DFT results

a-InGaZnO4 at a low density of 5.53 g/cm³, O atom (bonded to 2 Ga and 1 Zn; 3.20 Å from the defect) at an O vacancy holding one H (charge +1; as H on metal; the missing O was bonded to 1 In, 1 Ga and 2 Zn; nearest metals Ga at 1.9 Å, Zn at 2.0 Å, In at 2.3 Å, Zn at 2.6 Å and Ga at 3.5 Å) by HSE06 on r²SCAN geometries (remark: such values missed their lab check; a learned potential made the glass) → oxygen-17 quadrupolar coupling C_Q 5.14 MHz
amorphous gallium zinc oxide with an atomic Ga:Zn ratio of 2:1, O atom (bonded to 2 Ga and 1 Zn; 3.26 Å from the defect) at an O vacancy holding one H (charge -1; as H on metal; the missing O was bonded to 2 Ga and 2 Zn; nearest metals Ga at 1.1 Å, Ga at 1.7 Å, Zn at 2.5 Å, Ga at 3.2 Å and Zn at 3.4 Å) by LAK on r²SCAN geometries (remark: such values missed their lab check; a learned potential made the glass; metals trap two of the electrons, and in HSE06 such forms are almost never as stable as charge +1; includes a lasting rearrangement of the glass) → oxygen-17 quadrupolar coupling C_Q 5.76 MHz
amorphous oxide with a metal composition of In:Ga:Zn = 2:2:1, O atom (bonded to 1 In, 1 Ga and 2 Zn; 2.82 Å from the defect) at interstitial H (charge +1; as a hydroxyl; nearest metals Zn at 2.3 Å, Zn at 2.5 Å, In at 2.7 Å, Ga at 2.9 Å and Ga at 3.0 Å) by LAK on r²SCAN geometries (remark: such values missed their lab check; a learned potential made the glass; includes a lasting rearrangement of the glass) → oxygen-17 quadrupolar coupling C_Q 2.51 MHz
amorphous oxide with a metal composition of In:Ga:Zn = 1:1:2, O atom (bonded to 2 In, 1 Ga and 1 Zn; 3.18 Å from the defect) at an O vacancy holding two H (charge 0; as two H on metals; the missing O was bonded to 2 In and 2 Zn; nearest metals Zn at 2.1 Å, Zn at 2.2 Å, In at 2.2 Å, In at 2.5 Å and Zn at 3.5 Å) by DFT-r2SCAN (remark: such values missed their lab check; a learned potential made the glass) → oxygen-17 quadrupolar coupling C_Q -1.67 MHz, asymmetry parameter of the nuclear quadrupole interaction 0.40
amorphous oxide with a metal composition of In:Ga:Zn = 3:2:1, O atom (bonded to 3 In and 1 Zn at 2.01 to 2.23 Å), quenched structure 2, no defects by LAK on r²SCAN geometries (remark: such values missed their lab check; a learned potential made the glass) → oxygen-17 quadrupolar coupling C_Q 3.77 MHz
amorphous In-Ga-Zn oxide (In:Ga:Zn = 2:1:3), O atom (bonded to 1 Ga and 2 Zn; 2.79 Å from the defect) at an O vacancy holding two H (charge +2; as one H on metal and a hydroxyl; the missing O was bonded to 1 In and 3 Zn; nearest metals Zn at 1.7 Å, Zn at 2.2 Å, Zn at 2.2 Å, In at 2.5 Å and Zn at 3.0 Å) by LAK on r²SCAN geometries (remark: such values missed their lab check; a learned potential made the glass) → oxygen-17 quadrupolar coupling C_Q -3.53 MHz
amorphous oxide with a metal composition of In:Ga:Zn = 1:2:1, O atom (bonded to 1 In and 2 Ga; 3.64 Å from the defect) at an O vacancy (charge 0; the missing O was bonded to 3 In; nearest metals In at 1.8 Å, In at 2.0 Å, In at 2.6 Å, Ga at 3.4 Å and Ga at 4.0 Å) by DFT-r2SCAN (remark: such values missed their lab check; a learned potential made the glass; includes a lasting rearrangement of the glass) → oxygen-17 quadrupolar coupling C_Q 5.11 MHz, asymmetry parameter of the nuclear quadrupole interaction 0.82
amorphous oxide with a metal composition of In:Ga:Zn = 5:1:6, O atom (bonded to 1 In and 3 Zn; 1.61 Å from the defect) at interstitial H (charge -1; as a hydroxyl; nearest metals In at 2.2 Å, Zn at 2.4 Å, Zn at 2.5 Å, In at 2.5 Å and In at 2.9 Å) by DFT-r2SCAN (remark: such values missed their lab check; a learned potential made the glass; metals trap two of the electrons, and in HSE06 such forms are almost never as stable as charge +1; includes a lasting rearrangement of the glass) → oxygen-17 quadrupolar coupling C_Q -0.70 MHz, asymmetry parameter of the nuclear quadrupole interaction 0.41
amorphous oxide with a metal composition of In:Ga:Zn = 1:3:6, O atom (bonded to 2 Ga and 2 Zn; 3.52 Å from the defect) at interstitial H (charge -1; as a hydroxyl; nearest metals Zn at 2.5 Å, Zn at 2.6 Å, Zn at 2.7 Å, Ga at 2.8 Å and Ga at 2.8 Å) by DFT-r2SCAN (remark: such values missed their lab check; a learned potential made the glass; metals trap two of the electrons, and in HSE06 such forms are almost never as stable as charge +1) → oxygen-17 quadrupolar coupling C_Q 2.85 MHz, asymmetry parameter of the nuclear quadrupole interaction 0.08
amorphous gallium zinc oxide with an atomic Ga:Zn ratio of 1:1, O atom (bonded to 2 Ga and 1 Zn; 3.26 Å from the defect) at an O vacancy (charge 0; the missing O was bonded to 3 Ga; nearest metals Ga at 1.5 Å, Ga at 1.7 Å, Ga at 2.7 Å, Zn at 3.1 Å and Zn at 3.2 Å) by DFT-r2SCAN (remark: such values missed their lab check; a learned potential made the glass) → oxygen-17 quadrupolar coupling C_Q 5.29 MHz, asymmetry parameter of the nuclear quadrupole interaction 0.35
amorphous In-Zn oxide (In:Zn = 1:1), O atom (bonded to 1 In and 3 Zn; 3.02 Å from the defect) at interstitial H (charge -1; as a hydroxyl; nearest metals Zn at 2.5 Å, Zn at 2.5 Å, Zn at 2.6 Å, In at 2.6 Å and In at 2.6 Å) by LAK on r²SCAN geometries (remark: such values missed their lab check; a learned potential made the glass; metals trap two of the electrons, and in HSE06 such forms are almost never as stable as charge +1) → oxygen-17 quadrupolar coupling C_Q -1.56 MHz
amorphous oxide with a metal composition of In:Ga:Zn = 3:1:2, O atom (bonded to 2 In, 1 Ga and 1 Zn; 3.45 Å from the defect) at an O vacancy holding one H (charge +1; as H on metal; the missing O was bonded to 3 In; nearest metals In at 2.0 Å, In at 2.3 Å, In at 2.5 Å, Zn at 3.6 Å and In at 3.7 Å) by HSE06 on r²SCAN geometries (remark: such values missed their lab check; a learned potential made the glass) → oxygen-17 quadrupolar coupling C_Q -4.21 MHz
amorphous In-Ga-Zn oxide (In:Ga:Zn = 1:3:2), O atom (bonded to 1 Ga and 3 Zn at 1.85 to 2.25 Å), defect-free, quenched sample 4 by DFT-r2SCAN (remark: such values missed their lab check; a learned potential made the glass) → oxygen-17 quadrupolar coupling C_Q -1.75 MHz, asymmetry parameter of the nuclear quadrupole interaction 0.88
amorphous indium gallium oxide with an atomic In:Ga ratio of 3:1, O atom (bonded to 2 In and 1 Ga at 1.84 to 2.11 Å), quenched structure 4, no defects by r²SCAN with semicore states (remark: such values missed their lab check; a learned potential made the glass) → oxygen-17 quadrupolar coupling C_Q 4.64 MHz
amorphous gallium zinc oxide with an atomic Ga:Zn ratio of 5:1, O atom (bonded to 3 Ga; to 4 Ga without the defect; 3.98 Å from the defect) at interstitial H (charge -1; as a hydroxyl; nearest metals Ga at 2.3 Å, Ga at 2.4 Å, Ga at 2.4 Å, Ga at 2.9 Å and Ga at 3.0 Å) by HSE06 on r²SCAN geometries (remark: such values missed their lab check; a learned potential made the glass; metals trap two of the electrons, and in HSE06 such forms are almost never as stable as charge +1) → oxygen-17 quadrupolar coupling C_Q 6.14 MHz
amorphous oxide with a metal composition of In:Ga:Zn = 1:1:4, O atom (bonded to 1 Ga and 3 Zn; 2.54 Å from the defect) at an O vacancy (charge +2; the missing O was bonded to 1 In and 3 Zn; nearest metals Zn at 2.4 Å, Zn at 2.4 Å, Zn at 2.4 Å, In at 2.6 Å and Zn at 3.1 Å) by LAK on r²SCAN geometries (remark: such values missed their lab check; a learned potential made the glass; includes a lasting rearrangement of the glass) → oxygen-17 quadrupolar coupling C_Q 1.33 MHz
Ga2O3 in the amorphous phase, O atom (bonded to 3 Ga at 1.80 to 2.08 Å), quenched structure 1, no defects by LAK on r²SCAN geometries (remark: such values missed their lab check; a learned potential made the glass) → oxygen-17 quadrupolar coupling C_Q -3.83 MHz
amorphous indium gallium oxide with an atomic In:Ga ratio of 1:5, O atom (bonded to 1 In and 2 Ga; 2.81 Å from the defect) at interstitial H (charge -1; as H on metal; nearest metals Ga at 1.6 Å, In at 2.5 Å, Ga at 3.0 Å, Ga at 3.2 Å and Ga at 3.5 Å) by HSE06 on r²SCAN geometries (remark: such values missed their lab check; a learned potential made the glass; usually not the lowest form at this charge) → oxygen-17 quadrupolar coupling C_Q 6.30 MHz
amorphous oxide with a metal composition of In:Ga:Zn = 10:1:1, O atom (bonded to 4 In; to 3 In without the defect; 3.98 Å from the defect) at an O vacancy holding one H (charge -1; as H on metal; the missing O was bonded to 3 In and 1 Zn; nearest metals In at 1.7 Å, In at 2.0 Å, In at 2.3 Å, In at 3.5 Å and In at 3.9 Å) by DFT-r2SCAN (remark: such values missed their lab check; a learned potential made the glass; it may ionize in a larger cell; metals trap two of the electrons, and in HSE06 such forms are almost never as stable as charge +1) → oxygen-17 quadrupolar coupling C_Q 2.31 MHz, asymmetry parameter of the nuclear quadrupole interaction 0.63
amorphous indium zinc oxide with an atomic In:Zn ratio of 1:2, O atom (bonded to 1 In and 3 Zn; 3.67 Å from the defect) at an O vacancy (charge +2; the missing O was bonded to 3 In and 2 Zn; nearest metals Zn at 2.2 Å, In at 2.4 Å, In at 2.4 Å, Zn at 2.4 Å and In at 2.6 Å) by LAK on r²SCAN geometries (remark: such values missed their lab check; a learned potential made the glass) → oxygen-17 quadrupolar coupling C_Q 2.11 MHz
amorphous gallium zinc oxide with an atomic Ga:Zn ratio of 1:5, O atom (bonded to 1 Ga and 3 Zn at 1.91 to 2.05 Å), quenched structure 2, no defects by HSE06 on r²SCAN geometries (remark: such values missed their lab check; a learned potential made the glass; the sign means little, as η is near 1) → oxygen-17 quadrupolar coupling C_Q -3.39 MHz
amorphous In-Ga-Zn oxide (In:Ga:Zn = 2:1:1), O atom (bonded to 2 In and 2 Zn at 1.98 to 2.29 Å), defect-free, quenched sample 5 by DFT-r2SCAN (remark: such values missed their lab check; a learned potential made the glass) → oxygen-17 quadrupolar coupling C_Q 0.90 MHz, asymmetry parameter of the nuclear quadrupole interaction 0.72
amorphous In-Zn oxide (In:Zn = 1:5), O atom (bonded to 1 In and 3 Zn; 3.20 Å from the defect) at interstitial H (charge -1; as H on metal; nearest metals Zn at 1.6 Å, Zn at 1.7 Å, Zn at 2.4 Å, Zn at 2.6 Å and Zn at 3.1 Å) by LAK on r²SCAN geometries (remark: such values missed their lab check; a learned potential made the glass; usually not the lowest form at this charge) → oxygen-17 quadrupolar coupling C_Q -2.19 MHz
amorphous In-Zn oxide (In:Zn = 5:1), O atom (bonded to 3 In and 1 Zn; 3.59 Å from the defect) at an O vacancy (charge 0; the missing O was bonded to 1 In and 2 Zn; nearest metals In at 1.7 Å, Zn at 1.7 Å, Zn at 2.6 Å, In at 3.5 Å and In at 3.6 Å) by HSE06 on r²SCAN geometries (remark: such values missed their lab check; a learned potential made the glass; the sign means little, as η is near 1) → oxygen-17 quadrupolar coupling C_Q 2.14 MHz
amorphous indium zinc oxide with an atomic In:Zn ratio of 1:3, O atom (bonded to 1 In and 3 Zn at 1.91 to 2.15 Å), quenched structure 1, no defects by DFT-r2SCAN (remark: such values missed their lab check; a learned potential made the glass) → oxygen-17 quadrupolar coupling C_Q 2.78 MHz, asymmetry parameter of the nuclear quadrupole interaction 0.27
amorphous oxide with a metal composition of In:Ga:Zn = 1:4:1, O atom (bonded to 3 Ga; 3.27 Å from the defect) at an O vacancy holding one H (charge -1; as H on metal; the missing O was bonded to 1 In and 2 Ga; nearest metals Ga at 1.7 Å, In at 1.8 Å, Ga at 2.3 Å, Ga at 3.2 Å and Ga at 3.3 Å) by LAK on r²SCAN geometries (remark: such values missed their lab check; a learned potential made the glass; metals trap two of the electrons, and in HSE06 such forms are almost never as stable as charge +1) → oxygen-17 quadrupolar coupling C_Q 4.32 MHz
amorphous oxide with a metal composition of In:Ga:Zn = 4:1:1, O atom (bonded to 2 In and 2 Ga; 3.64 Å from the defect) at interstitial H (charge -1; as H on metal; nearest metals Zn at 1.6 Å, In at 1.8 Å, In at 3.0 Å, Ga at 3.2 Å and In at 3.2 Å) by HSE06 on r²SCAN geometries (remark: such values missed their lab check; a learned potential made the glass; usually not the lowest form at this charge) → oxygen-17 quadrupolar coupling C_Q -2.46 MHz
amorphous oxide with a metal composition of In:Ga:Zn = 5:1:3, O atom (bonded to 3 In and 1 Zn at 2.06 to 2.46 Å), quenched structure 3, no defects by LAK on r²SCAN geometries (remark: such values missed their lab check; a learned potential made the glass) → oxygen-17 quadrupolar coupling C_Q 3.13 MHz
amorphous oxide with a metal composition of In:Ga:Zn = 2:3:1, O atom (bonded to 1 In, 1 Ga and 2 Zn; 3.52 Å from the defect) at interstitial H (charge +1; as a hydroxyl; nearest metals Ga at 2.4 Å, Ga at 2.5 Å, Ga at 2.8 Å, Ga at 2.8 Å and In at 3.2 Å) by HSE06 on r²SCAN geometries (remark: such values missed their lab check; a learned potential made the glass) → oxygen-17 quadrupolar coupling C_Q 3.29 MHz